Simulation summary

the study of adsorption in HSE06+D4 (starting from r²SCAN's structures) run on Rh₂Be₂Zn in I4/mmm, (110) facet finished: E_ads(H) from HSE06+D4 = -0.53 eV, E_ads of CO (HSE06+D4) = -1.963 eV, HSE06+D4 adsorption energy difference ΔE_H* − ΔE_CO* = 1.43 eV